Simulation summary

the aqueous equilibrium [Hf(C2O4)(OH)4]²⁻ + C2H2O4 ⇌ [Hf(C2O4)2(OH)2(H2O)]²⁻ + H2O, ligand, in any protonation state: oxalate by LC-ωPBE-D3(BJ)/SMD//B3LYP-D4 with no outer waters (remark: not checked against measurements, and ωB97M-V/SMD's mean absolute error on binding constants is 9.3 log units) -> log10 of the equilibrium constant at 25 °C 18.6